Calculated properties

compound & space group & functional & bulk modulus K [GPa] \\
\hline
Bi$_2$GeO$_5$ & Cmc2$_1$ & GGA-PBEsol & 73 \\
O$_6$PbSr$_2$Ti & P2$_1$/c & r²SCAN & 154 \\
CaHgO$_2$ & R$\bar{3}$m & r²SCAN & 77 \\
Ba$_2$NbO$_6$Ta & Fm$\bar{3}$m & r2SCAN+rVV10 & 194 \\
HgP$_4$Sn$_2$Zn & I$\bar{4}$2m & r2SCAN+rVV10 & 73 \\
Ge$_6$La$_3$N$_{11}$ & P4bm & r²SCAN & 112 \\
Ti$_2$V$_2$W$_2$Zn & I4/mmm & DFT-LDA & 192 \\
C$_2$Si & R$\bar{3}$m & r²SCAN & 71 \\
Li$_2$Se$_2$ & P6$_3$/mmc & r2SCAN+D4 & 34 \\
AsCuKZn & R3m & r2SCAN+rVV10 & 38 \\
half-Heusler AsIrZr & F$\bar{4}$3m & r²SCAN & 170 \\
B$_3$FeMn & Cmcm & r²SCAN & 223 \\